Calculated properties

| crystal | space group | system | method | result |
|---|---|---|---|---|
| TiPd12Sn3 | P4/mmm | - | PBEsol | density of states within about 0.4 eV of the Fermi level 0.338 states/eV per atom |
| tetragonal SnCd2GeP4 | I-4 | (100)-oriented surface, thickness t = 11.6 Å | PBEsol | ionization potential 5.01 eV |